HSE06 run on Hg2Zn3S5 in R3m, +1% uniaxial strain along [11-20] finished: average Poisson strain = -0.317 %
HSE06 run on Y6WO12 in R-3, -2.4% uniaxial strain along [0001] finished: average Poisson strain = 0.667 %